Computed values

formula	symmetry	method	remark	magnetic moment per atom [μB per atom]
Cs2Mg4Cd13	R3m	r2SCAN meta-GGA	-	0.0
tetragonal radium tungsten oxide (RaWO4)	I4_1/a	r2SCAN meta-GGA	-	0.0
tetragonal ordered Ba0.5Sr0.5Te2	I422	DFT (PBEsol)	-	0.0
cubic intermetallic TaRh2Zn	Fm-3m	r2SCAN meta-GGA	-	0.0
hexagonal potassium sodium selenide (KNaSe)	P6_3/mmc	r²SCAN+rVV10	-	0.0
monoclinic yttrium rhodium boride (YRhB)	C2/c	r2SCAN meta-GGA	-	0.0
triclinic B4H4S6	P-1	r²SCAN+D4	-	0.0
cubic vanadium nickel rhodium boride (V3Ni12Rh8B6)	Fm-3m	r2SCAN meta-GGA	-	0.0
tetragonal thallium iron chromium fluoride (TlFeCrF6)	P4_2/mmc	r²SCAN+U	-	0.8
cubic intermetallic TmPdPtSn	F-43m	DFT (PBE)	4f moments left out	0.0
BaTiS3	Pm-3m	r²SCAN+rVV10	-	0.0
α-molybdenum(III) chloride	C2/m	r²SCAN+U+rVV10	-	0.0